Simulation summary

In2ClBr, nanosheet, both in-plane lattice constants changed by +2% / DFT (PBE) (remark: doubtful) / electron affinity 2.7 eV
CoFeRb2F6 (No. 225) / PBE+U / largest spin moment on one atom 4.250 μB
Ti4ZrN5 (No. 71), 6 GPa / AM05 / volume 10 Å³/atom
cubic perovskite MoCaO3, constrained to the SrMoO3 lattice / PBEsol+U / density of states within about 0.2 eV of the Fermi level 0.364 states/eV per atom
WNb2CN2 (No. 156), uniaxial [0001] strain of +1.6%, laterally clamped / DFT (PBE) / mean distance to the nearest neighbour 2.219 Å / shortest distance from Nb to its first shell of neighbours 2.229 Å / longest distance from Nb to its first shell of neighbours 2.299 Å
MnCrO3 (No. 146) / PET-OMat-S (machine-learned potential) / bulk modulus 175 GPa
InZn3PAs2 (No. 187) / DFT (PBEsol) / formation energy 0.0 eV/atom
tin monoselenide, nanosheet / GLLB-SC (remark: doubtful) / mean electron effective mass 0.13 m_e